First-principles data

lithium niobite in P6_3/mmc, hexagonal, magnesium substituting for lithium, site fraction 1/8 by r2SCAN meta-GGA → unit-cell parameter a 2.901 Å, lattice parameter c 10.49 Å, doped-site bond distance d_avg, averaged over the 6 nearest neighbours 2.068 Å, relative variation of the volume per atom 0.620 %